DFT results

crystal, symmetry, theory, shear modulus [GPa], Young's modulus [GPa]
ZrP2O6F2, P-3m1, r2SCAN+D4, 29, 70
GeSiTe3, P-31m, r2SCAN+D4, 13, 33
Ba6In7O16, I-43d, DFT (r2SCAN), 21, 58
Rb3Pt4Tl4, I-43m, r2SCAN+rVV10, 23, 61
TaRhGa, Pnma, DFT (r2SCAN), 64, 172
Y6C2N, C2/m, r2SCAN+D4, 32, 83
AgTe5, Cmcm, r2SCAN+rVV10, 13, 36
γ-iron(III) oxyhydroxide, Cmc2_1, r2SCAN+U+rVV10, 51, 132
luzonite-type InGa3P4, -, r2SCAN+rVV10, 49, 124
Ti3GaC2 MAX phase, -, DFT-PBEsol, 135, 321
C4N5S3, P-1, r2SCAN+rVV10, 9, 24
V2Cr2C3, Cmcm, DFT (r2SCAN), 145, 364